First-principles data

Calculations on Sc$_{6}$WO$_{12}$ in R$\bar{3}$, no. 148 with DFT-HSE06 yield a calculated E$_{gap}$ of 4.68 eV.
With DFT-HSE06, we obtain for CaTh4(AsO4)6 in P1 a calculated E$_{gap}$ of 6.16 eV.
Calculations on RbNdMo$_{2}$O$_{8}$ in Pbcn, no. 60 with DFT-HSE06 (remark: 4f levels left out) yield a calculated E$_{gap}$ of 5.11 eV.
With DFT-HSE06, we obtain for ordered Sn$_{0.125}$Si$_{0.875}$ in P$\bar{4}$3m, no. 215 a calculated E$_{gap}$ of 0.72 eV.